Ti- and O-deficient CaTiO3 perovskite (1 V_Ti and 2 V_O in 8 formula units), stress-free, lowest-energy arrangement identified by DFT (PBEsol) (remark: not checked against measurements) → energy relative to 0.875 perovskite CaTiO3 + 0.125 rock-salt CaO 388.1 meV per formula unit